At the rev-vdW-DF2 level, adsorbed BH2Cl on Mo(111) (remark: this method missed its lab check on binding energies; some starts fell apart, so it may be short-lived) shows a harmonic free energy of adsorption at 10 Pa (200 °C) of -1.33 eV, a harmonic free energy of adsorption at 10 Pa (300 °C) of -1.07 eV and a harmonic free energy of adsorption at 10 Pa (400 °C) of -0.82 eV.